Simulation summary

According to r2SCAN+rVV10, a single Sn adatom on the W(100) surface (remark: the slab's magnetism may be an artefact) has a distance to the closest W atom at the energetically most favorable site of 2.82 Å, a perpendicular height over the clean surface's highest atom, in the most favorable site of 1.59 Å, a Bader charge at the preferred adsorption site of -0.37 e and a magnitude of the adatom's Hirshfeld magnetic moment (spin only) at the lowest-energy site of 0.00 μB.